DFT results

With r²SCAN, we obtain for UWB4 (Cmmm) a formation enthalpy of -0.54 eV per atom.
With GGA-PBE, we obtain for BeIn2S4 (Fd-3m) a formation enthalpy of -0.60 eV per atom.
With GGA-PBE, we obtain for BiGaTeO6 (P-31c) a formation enthalpy of -1.32 eV per atom.
With r2SCAN+rVV10, we obtain for KSiB3 (Cm) a formation enthalpy of -0.02 eV per atom.
Calculations on Nb2Ni21Be6 (Fm-3m) with r²SCAN yield a formation enthalpy of -0.17 eV per atom.
With r²SCAN, we obtain for La2AlMoO6 (P21/c) a formation enthalpy of -3.17 eV per atom.
Calculations on SrCaZnN2 (I4mm) with r²SCAN yield a formation enthalpy of -0.76 eV per atom.
With r²SCAN, we obtain for AgPdF4 (P21/c) a formation enthalpy of -1.43 eV per atom.
With r²SCAN, we obtain for Zr5AgSb3 (P63/mcm) a formation enthalpy of -0.71 eV per atom.
With r²SCAN, we obtain for Sr5CuF12 (C2/m) a formation enthalpy of -3.83 eV per atom.
With r2SCAN+rVV10, we obtain for NaH2P3O6F6 (C2/c) a formation enthalpy of -2.39 eV per atom.
Calculations on BaRu4P4 (Cmmm) with r2SCAN+rVV10 yield a formation enthalpy of -0.75 eV per atom.
With r²SCAN, we obtain for NbCoBe4 (P-6m2) a formation enthalpy of -0.20 eV per atom.
Calculations on Rb2CoO3 (Cmcm) with r2SCAN+U yield a formation enthalpy of -1.37 eV per atom.
Calculations on CsKSe (Pnma) with HSE yield a formation enthalpy of -1.20 eV per atom.
Calculations on Li5Si (P6/mmm) with HSE yield a formation enthalpy of -0.18 eV per atom.